First-principles data

We ran DFT-r2SCAN on Ga4Sb3As in Cm and found that its density is 5.472 g/cm³, its mean distance to the nearest neighbour is 2.562 Å, its lattice constant a is 15.81 Å, its lattice constant b is 4.244 Å, its lattice constant c is 7.346 Å and its β of the conventional cell is 117.7 °.
When Ca3Ta2O8 in R-3m, rhombohedral is calculated with DFT-HSE06, the density is 5.338 g/cm³, the mean distance to the nearest neighbour is 1.943 Å, the lattice constant a is 5.941 Å, the lattice constant c is 18.62 Å and the mean distance from the Ca site to its first shell of neighbours is 2.365 Å.
We ran r²SCAN+rVV10 on SnMo2S5Se in Cm, monoclinic and found that its density is 4.877 g/cm³, its mean distance to the nearest neighbour is 2.457 Å, its lattice constant a is 13.75 Å, its lattice constant b is 3.339 Å, its lattice constant c is 8.721 Å and its β of the conventional cell is 110.7 °.
We ran DFT-r2SCAN on HfZn3Ga3 in R-3m, rhombohedral and found that its density is 7.824 g/cm³, its mean distance to the nearest neighbour is 2.749 Å, its lattice constant a is 5.498 Å, its lattice constant c is 14.20 Å and its mean distance from the Hf site to its 12 nearest neighbours is 2.799 Å.